Calculated properties

hexagonal Ca3STe2 in #194, (10-10) slab, 11.0 Å thick layer
functional: DFT-r2SCAN
remark: doubtful: the cells may differ in a second way, such as a distortion that only some of them made, so their differences needn't come from the stated change
ionization potential: 4.20 eV

BaCo2F6 in P-31m, (11-20) surface, 5.3 Å film
functional: HISS
remark: doubtful: it includes the strain energy of another functional's geometry
surface energy: 0.45 J/m²